At the LDA level, In2ClI in Amm2 shows a volume of 30 Å³/atom. At the PBEsol level, NaPF6 in R-3 shows a mean electronic relative permittivity of 1.781, a long-wavelength refractive index (mean over directions) of 1.335 and a birefringence (extraordinary less ordinary index) of 0.000. At the r2SCAN level, ZrWSi2 in Pmmm (at 3 GPa) shows a density of states within about 0.2 eV of the Fermi level of 0.510 states/eV per atom and a mean Fermi velocity of 5.862 10⁵ m/s. According to revPBE, Zr3SiO8 in R-3m has a formation energy of -2.8 eV/atom. According to PET-OMat-S (machine-learned potential), Ba2HfZrO6 in Fm-3m ((001) biaxial strain, ε = -0.5%) has an energy relative to the unstrained cell of 0.791 meV/atom and a mean in-plane stress, positive in tension of -1.710 GPa. According to PBEsol, an isolated sheet of GeSb2Te4 (remark: without LO-TO splitting) has a highest zone-center phonon frequency of 176 cm-1. According to LDA, CdHgO2 in P4/mmm (ε_[100] = +2.25%, uniaxial) has a density of states within about 0.2 eV of the Fermi level of 0.160 states/eV per atom and a mean Fermi velocity of 3.717 10⁵ m/s. According to r2SCAN, FeCoAs2 in Pmn21 has a calculated band gap of 0.0 eV.